Compound  Space group  System  Theory  Remark  Result
outward diffusion of H at the Al-terminated Al3Ta(110) surface  -  1.4 H atoms/nm², from its most stable site up to 2.15 Å deep to that on the surface  BEEF-vdW on rescaled rev-vdW-DF2 geometries  not checked against measurements  E_a (overall, without ZPE) 0.27 eV
unsupported 8-cation-layer (011) slab cleaved from ferroelectric o-ZrO2 (Pca21)  -  polarization along c, per 38 Å² cell: 1 H2O on each side, 1 H⁺ removed from the positive side and added to the negative side  r2SCAN+rVV10  not checked against measurements  cation layer 1–2 spacing (numbering from the +P face) 1.390 Å; cation layer 2–3 spacing (numbering from the +P face) 1.992 Å; cation layer 3–4 spacing (numbering from the +P face) 1.735 Å; cation layer 4–5 spacing (numbering from the +P face) 1.837 Å; cation layer 5–6 spacing (numbering from the +P face) 1.758 Å; cation layer 6–7 spacing (numbering from the +P face) 1.860 Å
In-Ga-Zn oxide (amorphous, 4:2:3 metal atomic ratio)  -  O atom (bonded to 1 In and 3 Zn at 1.95 to 2.19 Å), quenched structure 6, no defects  r2SCAN  such values missed their lab check; a learned potential made the glass  ¹⁷O quadrupole coupling C_Q (eQV_zz/h) -1.16 MHz; η_Q 0.77
zircon (ZrSiO4)  -  H–vacancy complex (H_i–V_O), charge -1, C1 symmetry, local vibrational mode: the highest of 2  PBEsol at r2SCAN's lattice  -  harmonic frequency 1393 cm-1
alpha-germanium(II) telluride  R3m  Cl interstitial, atoms exchanged with reservoirs of the pure elements  r2SCAN+rVV10 with HSE06 band edges  a lower state may be missing; the guest may have taken a host atom's site; not checked against measurements  formation energy for E_F in the middle of the band gap 0.35 eV; lowest-formation-energy charge state at midgap -1 e
nitrogen incorporated in place of oxygen in the amorphous In2O3 network  -  on a fourfold-coordinated O site with In neighbors at 2.12, 2.15, 2.17 and 2.47 Å in the defect-free host  HSE06 (relaxed in HSE06)  a learned potential made the glass; not checked against measurements, and a related check on crystals missed; one site in one model; includes a lasting rearrangement of the glass  effective correlation energy U -0.64 eV
In-Ga-Zn oxide (amorphous, 1:3:2 metal atomic ratio)  -  O atom (bonded to 2 Ga and 1 Zn; 3.50 Å from the defect) at an O vacancy holding two H (charge 0; as two H on metals; the missing O was bonded to 2 Ga and 1 Zn; nearest metals Ga at 1.9 Å, Ga at 2.0 Å, Zn at 2.2 Å, Ga at 3.1 Å and Ga at 3.2 Å)  LAK on r2SCAN geometries  such values missed their lab check; a learned potential made the glass  ¹⁷O quadrupole coupling C_Q (eQV_zz/h) 4.13 MHz
amorphous In-Zn oxide (In:Zn = 1:5)  -  O atom (neighbours Zn at 1.90 Å (which has 4 O), Zn at 1.93 Å (4 O), In at 2.04 Å (4 O); 2.77 Å from the defect) at an O vacancy holding two H (charge 0; as two H on metals; the missing O was bonded to 3 In; nearest metals In at 2.0 Å, In at 2.3 Å, In at 2.8 Å, Zn at 3.5 Å and Zn at 3.6 Å)  r2SCAN ΔSCF  not checked against measurements; a learned potential made the glass  O 1s XPS binding energy shift vs. the mean over O atoms in the defect-free film -0.28 eV
Ru(0001), with a quarter layer of O in hcp hollows (2×2)  -  C atom (bonded to 2 H, and to 3 Ru of the surface) of intact adsorbed CH2, coverage 0.99 per nm²  PBEsol ΔSCF on r2SCAN+rVV10 geometries  -  carbon 1s electron binding energy below the Fermi level after calibration against a single experimental peak 283.71 eV
c-elemental silicon  -  Si–Ge complex (Si_i–Ge_Si), charge 0, Cs symmetry, atom: the defect's Si, with 4 Si and 1 Ge as neighbours  HSE06 at r2SCAN's lattice  -  ω_E (stiffest axis, all other atoms clamped, 64-site cell, 1 k-point) 381 cm-1
Si–N bond cleavage in Si(OH)3-NH2 (silicon nitride cluster model) via acid hydrolysis with aqueous H3O⁺  -  explicit solvation by 3 further H2O, 1 mol dm⁻³ etchant, by an associative mechanism  ωB97M-V/C-PCM//B3LYP-D4  this method missed its lab check  G(reactant complex) − G(separated reactants) at 25 °C -16.8 kJ/mol; ΔG‡(TS1) vs. separated reactants (Si–O formation, 25 °C) -12.8 kJ/mol; G_rel of the 1st intermediate (adduct, T = 25 °C, referenced to separated reactants) -15.3 kJ/mol; Gibbs free energy change from the separated reactants to the second intermediate, an adduct, at 25 °C 2.0 kJ/mol; Gibbs free energy of TS3 (Si-N bond cleavage) relative to the separated reactants at 25 °C 12.4 kJ/mol; ΔG_PC relative to isolated reactants (T = 25 °C) -82.2 kJ/mol
the gas-phase dissociation MoCl3(PMe3) → MoCl2(PMe3) + Cl  -  -  PBE0-D3(BJ)//ωB97X-D3(BJ)  not checked against measurements; a ground state's spin is unsure  energy required to break the bond at T = 0 K 3.61 eV